4H-SiC, nearest-neighbor F_C–N_C pair, most favourable atomic arrangement for each defect charge / r²SCAN (remark: the pair may not be bound; not checked against measurements) / relaxation volume (charge +2, Fermi level at the valence band top) 2.1 Å³ / relaxation volume (charge +2, Fermi level at the conduction band bottom) 2.8 Å³ / slope of the formation energy with tensile biaxial strain in the (001) plane (charge +2, Fermi level at the valence band top) -64 meV/% / slope of the formation energy with tensile strain under uniaxial stress along [100] (charge +2, Fermi level at the valence band top, minimum over orientations) -92 meV/% / slope of the formation energy with tensile strain under uniaxial stress along [100] (charge +2, Fermi level at the valence band top, maximum over orientations) 93 meV/%
orthorhombic HfO2 (Pca21), nearest-neighbor F_O–H_i pair, most favourable atomic arrangement for each defect charge / r²SCAN (remark: not checked against measurements) / relaxation volume (charge 0) 2.8 Å³ / slope of the formation energy with tensile biaxial strain in the (001) plane (charge 0) -10 meV/% / slope of the formation energy with tensile strain under uniaxial stress along [100] (charge 0) 11 meV/%